First-principles data

1. hexagonal La2O3 in P-3m1, N-Hf pair (N_{O}–Hf_{La}), -2 charge state, on the oxygen site with 4 lanthanum neighbors between 2.37 and 2.45 Å: r2SCAN O Bader charge (one atom, 2.3 Å from the defect center) -1.36 e, 2-atom average of the O net atomic charge (Bader) at 2.6 Å from the defect center -1.37 e, La Bader charge (one atom, 3.0 Å from the defect center) 1.84 e, O Bader charge (one atom, 3.0 Å from the defect center) -1.44 e, 2-atom average of the O net atomic charge (Bader) at 3.1 Å from the defect center -1.41 e, 2-atom average of the La net atomic charge (Bader) at 3.2 Å from the defect center 1.83 e
2. monoclinic HfO2 in P21/c, Li-Sr pair (Li_{i}–Sr_{Hf}), net charge -1 e: r2SCAN O Bader charge (one atom, 0.5 Å from the defect center) -1.39 e, Hf Bader charge (one atom, 2.0 Å from the defect center) 2.60 e, Hf Bader charge (one atom, 2.3 Å from the defect center) 2.63 e, O Bader charge (one atom, 2.5 Å from the defect center) -1.34 e, O Bader charge (one atom, 2.6 Å from the defect center) -1.34 e, O Bader charge (one atom, 2.8 Å from the defect center) -1.33 e
3. an extra O atom in amorphous Ni50Ta50, in one cell, at the highest saddle of the easiest endless path, with nearby atoms Ni 1.94, Ta 1.98, Ta 2.00 Å away: r2SCAN (remark: a learned potential made the glass) Bader charge QB of oxygen -1.23 e, approximate partial molar volume of oxygen (per atom) 7.2 Å^3, greatest distance moved by a host atom (one of the tantalum atoms) 0.43 Å
4. amorphous SiO2 surface with OH at an areal density of 4.1 nm⁻², O atom (in BHO; bonded to H and B; accepting an H bond from O, donating an H bond to O) of the adsorbed product of the step O-H* + O-B(OH)2* → (O)2B(OH)* + H2O (earlier: BCl3 binds at O-H and loses Cl as HCl, then H2O replaces the grafted group's Cl with OH, releasing HCl (twice)), adsorbed at an areal density of 0.69/nm²: r²SCAN on r²SCAN+rVV10 geometries (remark: one small patch, and a learned potential made the glass; the surface is metastable, as it has a lower form; the product may have lower forms) ground-state q_Bader(O) -1.47 e, net Bader charge of the core-ionized oxygen atom, core-hole charge included -1.02 e, number of electrons gained by the adsorbate on core-hole formation from Bader analysis, which overestimates the charge transfer 0.22
5. hydroxylated β-Ga2O3(010) at a terminal OH coverage of 5.8 nm⁻² and a bridging OH coverage of 5.8 nm⁻², O atom (in C5H7O2; bonded to C; accepting 2 H bonds from O) of reacted acetylacetone (enol) (split into C5H7O2 (on Ga) and H (on O)), adsorbed at an areal density of 0.73/nm²: r²SCAN on r²SCAN+rVV10 geometries (remark: other products may be lower) ground-state q_Bader(O) -1.24 e, net Bader charge of the core-ionized oxygen atom, core-hole charge included -0.74 e, number of electrons gained by the adsorbate on core-hole formation from Bader analysis, which overestimates the charge transfer 0.18
6. bare non-crystalline Al2O3, O atom (bonded to C) of intact adsorbed CO, adsorbed at an areal density of 0.90/nm²: r²SCAN on r²SCAN+rVV10 geometries (remark: one small patch, and a learned potential made the glass) ground-state q_Bader(O) -1.10 e
7. hydroxylated w-ZnO(0001) with a bridging OH coverage of 5.6 nm⁻², surface O atom (bonded to H and Zn, and to Sn of the adsorbate; donating an H bond to O; 0.6 Å above the adsorbate-free surface's top heavy atom) beside the adsorbed product of the step O-SnCl3* + H2O → O-SnCl2(OH)* + HCl (earlier: SnCl4 binds at O-H and loses Cl as HCl), adsorbed at an areal density of 0.92/nm²: r²SCAN on r²SCAN+rVV10 geometries (remark: the slab has an unscreened polarization field; the product may have lower forms) ground-state q_Bader(O) -1.29 e, net Bader charge of the core-ionized oxygen atom, core-hole charge included -0.82 e
8. monoclinic ZrO2 in P21/c, vacancy-Ca pair (v_{O}–Ca_{Zr}), 0 charge state, on the oxygen site with 3 zirconium neighbors between 2.05 and 2.16 Å: r2SCAN 3-atom average of the O net atomic charge (Bader) at 3.2 Å from the defect center -1.36 e, Zr Bader charge (one atom, 3.2 Å from the defect center) 2.62 e, O Bader charge (one atom, 3.3 Å from the defect center) -1.37 e, Zr Bader charge (one atom, 3.8 Å from the defect center) 2.66 e, O Bader charge (one atom, 4.1 Å from the defect center) -1.36 e, O Bader charge (one atom, 5.1 Å from the defect center) -1.34 e